tetragonal YIrAl5 in No. 123 by r2SCAN meta-GGA -> N(EF) 0.23 per eV per atom